Experiment gives Bi2O3 (P21/c) a cohesive energy of 1735.6 kJ/mol (298.15 K, enthalpy of atomisation at 298 K). Experiment gives Bi2O3 (α, P21/c) a density of 9.2 g/cm³ (directly measured density). Calculations on HP-bismuth oxide with r²SCAN+rVV10 yield a density of 9.99 g/cm3, an energy relative to competing phases of 27 meV/atom and a cohesive energy Ec of 4.05 eV per atom.